Simulation summary

compound; symmetry; method; result
Th₂Al₇; Pbam; DFT (r2SCAN); "unscreened intraband plasma energy 3.64 eV; smallest principal Drude plasma energy ħω_p 3.50 eV; position of the lowest plasmon resonance 14.63 eV; −ε1/ε2 at 633 nm 0.41; solar energy absorption of an opaque layer 30 %; T_vis of a 10 nm film 12 %"
La₃Au₄Si₄; Immm; DFT (r2SCAN); "unscreened intraband plasma energy 2.59 eV; smallest principal Drude plasma energy ħω_p 1.81 eV; position of the lowest plasmon resonance 13.62 eV; solar energy absorption of an opaque layer 47 %; T_vis of a 10 nm film 22 %; width of the energy range where the principal components of Re ε differ in sign 0.00 eV"
Sc4PtZn3; P4/mmm; DFT (r2SCAN); "unscreened intraband plasma energy 4.49 eV; smallest principal Drude plasma energy ħω_p 3.92 eV; position of the lowest plasmon resonance 13.00 eV; −ε1/ε2 at 633 nm 0.13; solar energy absorption of an opaque layer 46 %; T_vis of a 10 nm film 35 %"
In₇Ga₂Bi₂; C2/m; DFT (r2SCAN); "unscreened intraband plasma energy 6.37 eV; smallest principal Drude plasma energy ħω_p 5.65 eV; position of the lowest plasmon resonance 11.51 eV; −ε1/ε2 at 633 nm 1.4; solar energy absorption of an opaque layer 15 %; T_vis of a 10 nm film 12 %"
TiPtZn; Cmcm; DFT (r2SCAN); "unscreened intraband plasma energy 3.32 eV; smallest principal Drude plasma energy ħω_p 3.18 eV; position of the lowest plasmon resonance 13.40 eV; solar energy absorption of an opaque layer 44 %; T_vis of a 10 nm film 23 %; width of the energy range where the principal components of Re ε differ in sign 0.00 eV"
Ag₄Zn₅Al₂; P2/m; DFT (r2SCAN); "unscreened intraband plasma energy 6.09 eV; smallest principal Drude plasma energy ħω_p 5.95 eV; position of the lowest plasmon resonance 11.52 eV; −ε1/ε2 at 633 nm 0.78; solar energy absorption of an opaque layer 23 %; T_vis of a 10 nm film 15 %"
FePt₂; Cmcm; DFT (r2SCAN); "unscreened intraband plasma energy 5.62 eV; smallest principal Drude plasma energy ħω_p 4.52 eV; −ε1/ε2 at 633 nm 0.25; solar energy absorption of an opaque layer 33 %; T_vis of a 10 nm film 15 %; width of the energy range where the principal components of Re ε differ in sign 0.00 eV"
La₂NiSi₂; C2/m; DFT (r2SCAN); "unscreened intraband plasma energy 1.66 eV; smallest principal Drude plasma energy ħω_p 1.31 eV; position of the lowest plasmon resonance 13.78 eV; solar energy absorption of an opaque layer 50 %; T_vis of a 10 nm film 29 %; width of the energy range where the principal components of Re ε differ in sign 0.00 eV"
La₂BC₂; C2/m; DFT (r2SCAN); "unscreened intraband plasma energy 4.11 eV; smallest principal Drude plasma energy ħω_p 3.58 eV; position of the lowest plasmon resonance 5.56 eV; solar energy absorption of an opaque layer 61 %; T_vis of a 10 nm film 64 %; width of the energy range where the principal components of Re ε differ in sign 0.00 eV"
Hf; P6₃/mmc; DFT (r2SCAN); "unscreened intraband plasma energy 4.40 eV; smallest principal Drude plasma energy ħω_p 4.34 eV; position of the lowest plasmon resonance 17.00 eV; −ε1/ε2 at 633 nm 0.06; solar energy absorption of an opaque layer 41 %; T_vis of a 10 nm film 28 %"
SrScPd; P4/nmm; DFT (r2SCAN); "unscreened intraband plasma energy 2.98 eV; smallest principal Drude plasma energy ħω_p 1.88 eV; position of the lowest plasmon resonance 9.65 eV; −ε1/ε2 at 633 nm 0.55; solar energy absorption of an opaque layer 46 %; T_vis of a 10 nm film 43 %"
YbCuAl; P6̄2m; DFT (r2SCAN); "unscreened intraband plasma energy 3.63 eV; smallest principal Drude plasma energy ħω_p 3.30 eV; position of the lowest plasmon resonance 14.16 eV; −ε1/ε2 at 633 nm 0.42; solar energy absorption of an opaque layer 36 %; T_vis of a 10 nm film 31 %"
ZrCo₄Sn; F4̄3m; DFT (r2SCAN); "unscreened intraband plasma energy 2.00 eV; position of the lowest plasmon resonance 16.04 eV; −ε1/ε2 at 633 nm 0.14; solar energy absorption of an opaque layer 40 %; T_vis of a 10 nm film 17 %; average interband dielectric loss factor ε″ over the 800–2500 nm band 43"
La3Ru2Ge4; C2/m; DFT (r2SCAN); "unscreened intraband plasma energy 2.54 eV; smallest principal Drude plasma energy ħω_p 1.80 eV; position of the lowest plasmon resonance 14.63 eV; solar energy absorption of an opaque layer 49 %; T_vis of a 10 nm film 30 %; width of the energy range where the principal components of Re ε differ in sign 0.00 eV"
Ba3Pt2Zn9; Immm; DFT (r2SCAN); "unscreened intraband plasma energy 4.02 eV; smallest principal Drude plasma energy ħω_p 2.89 eV; position of the lowest plasmon resonance 9.84 eV; −ε1/ε2 at 633 nm 0.45; solar energy absorption of an opaque layer 38 %; T_vis of a 10 nm film 36 %"
Ca2MgPt2Ga3; Cm; DFT (r2SCAN); "unscreened intraband plasma energy 4.26 eV; smallest principal Drude plasma energy ħω_p 3.09 eV; position of the lowest plasmon resonance 13.16 eV; −ε1/ε2 at 633 nm 0.54; solar energy absorption of an opaque layer 39 %; T_vis of a 10 nm film 36 %"